Computed values

Sn4S6SeTe in P3m1, neutral Se-on-Sn antisite (site 4 of 4), 36-atom cell, from the pure elements; optB88-vdW (remark: doubtful: it includes the strain energy of another functional's geometry); formation energy E_f: 2.16 eV
BaPtNiAl5 in Imm2, (100) surface, 10.3 Å film; GGA-PBEsol; workfunction: 3.85 eV
trigonal CrN6TiZr4 in P3m1, No. 156, B_N defect (site 3 of 6), 1 of 24 replaced; GGA-PBEsol; unit-cell parameter a: 3.167 Å; cell length c: 15.03 Å; avg. dopant–NN distance (6 neighbors): 2.286 Å; ΔV/V (per-atom volumes): 0.815 %
orthorhombic B4Co5Hf2 in Fmmm, No. 69, Au_Co defect (site 1 of 3), 1 of 15 replaced; GGA-PBEsol; electronic density of states near the Fermi level (within about 0.4 eV): 0.566 states/eV per atom
orthorhombic Ca2PPt (0 1 0) in Amm2, No. 38, d_slab = 6.4 Å; HISS; calculated energy gap: 0.00 eV
pyrite-type GeN2 (0 0 1), d_slab = 7.0 Å; MACE-MPA-0+D3(BJ) (machine-learned potential); surface energy per unit area: 1.26 J/m²
wolframite-type gallium tantalate in P2/c, No. 13, Al_Ta defect, 1 of 4 replaced; HSE (remark: doubtful: it includes the strain energy of another functional's geometry); ΔE_sub: 5.27 eV
monoclinic Br4InK2Na in P2/m, No. 10, neutral O_i defect, relative to the pure elements, supercell of 32 atoms; SevenNet-l3i5 (machine-learned potential); formation energy E_f: -0.41 eV
monoclinic Pd5Pt3Zn3 in Cm, No. 8; r²SCAN; formation energy per atom: -0.35 eV/atom
hexagonal BiC2GaSc4 in P-6m2, No. 187, neutral Va_Bi defect, relative to the pure elements, supercell of 32 atoms; rVV10 (remark: doubtful: it includes the strain energy of another functional's geometry); formation energy E_f: 1.11 eV
molybdenum dichloride dioxide, N_O defect (site 2 of 2) in a sheet, 1 of 8 replaced; HSEsol; calculated widest DOS gap near the Fermi level EF: 2.030 eV; calculated energy of the lowest unoccupied state relative to the highest occupied state: 1.364 eV; total spin moment ms of the cell: 1 μ_B; largest on-site spin moment: 0.410 μ_B
trigonal dititanium carbide (11-20) in P-3m1, No. 164, d_slab = 9.1 Å; rev-vdW-DF2; calculated energy gap: 0.00 eV
rhombohedral AsO3Sc in R3m, No. 160; DD-PBE0; calculated widest DOS gap near the Fermi level EF: 6.364 eV; calculated energy of the lowest unoccupied state relative to the highest occupied state: 6.364 eV
monoclinic Mn2S4Ti (0 1 0) in C2/m, No. 12, d_slab = 8.2 Å; HSE03; magnetic moment per atom: 1.37 μ_B/atom
monoclinic N4SnY2Zn in Pm, No. 6; HSE; calculated energy gap: 1.14 eV
monoclinic Co4IrPt in C2, No. 5; r²SCAN; electronic density of states near the Fermi level (within about 0.4 eV): 0.964 states/eV per atom; spin polarization ratio near the Fermi energy: -56.91 %; largest on-site spin moment: 1.985 μ_B
rock-salt ZnO in Fm-3m, Na substituting for Zn, 1 in 27; optB88-vdW (remark: doubtful: the moment doesn't fit the electron count, so bands are partly filled on this k-mesh); total spin moment ms of the cell: 0.892 μ_B; largest on-site spin moment: 0.032 μ_B
trigonal Pt2S2Se4Ta in P3m1, No. 156; HSE06+D3(BJ); electronic density of states near the Fermi level (within about 0.4 eV): 0.182 states/eV per atom
tetragonal HoMn2Si2 in I4/mmm, No. 139; SCAN+rVV10; formation energy per atom: -0.68 eV/atom
orthorhombic Ru6Ta2Ti3W in Immm, No. 71; r2SCAN+rVV10+SOC (remark: doubtful: it includes the strain energy of another functional's geometry); formation energy per atom: -0.50 eV/atom
trigonal As2SSc3 (10-10) in P-3m1, No. 164, d_slab = 16.3 Å; WC; workfunction: 3.82 eV
tetragonal Cs2H4Pd in P4_2/mnm, No. 136; r²SCAN; bulk elastic modulus: 13 GPa
TiCu2Ga in Fm-3m, (110) surface, 6.3 Å film; DFT-LDA; calculated energy gap: 0.00 eV
Hf2AlC MAX phase in P63/mmc; HSE12; calculated energy gap: 0.00 eV